Co16Si15As (R3) by DFT (r2SCAN) → shear modulus 126 GPa, Young's modulus 322 GPa